First-principles data

crystal & case & functional & remark & calculated gap between the doped cell's filled and empty bands (at the sampled k-points) [eV] \\
\hline
InGaZnO4 (R3m) with Te on 11.1% of the Ga sites (1.4×10²¹ cm⁻³) & crystal with Ga and Zn in separate layers, periodic array of neutral dopants, at the undoped r2SCAN lattice, site symmetry m, no spin-orbit coupling & HSE06 on r²SCAN geometries & not checked against measurements; another form is close in energy, and other methods may prefer it & 1.343 \\